First-principles data

Sr5N2S2 (space group C2/m), (010) surface, 9.7 Å film
functional: HISS
calculated band gap E_g: 1.8 eV

Ga5AlN4As2 (space group Cm), v_Ga[0] center (site 5 of 5), 36-atom cell, from the pure elements
functional: PBEsol
defect formation enthalpy ΔH_f: 2.7 eV

SrPd2SnAs (space group P4/nmm)
functional: r²SCAN+rVV10
DOS within ~0.4 eV of E_F: 0.447 states/eV per atom

InGaAl2P4 (space group R3m), v_Ga[0] center, 32-atom cell
functional: LDA
remark: doubtful
cell spin magnetic moment: 0.222 μ_B
maximum local spin moment: 0.043 μ_B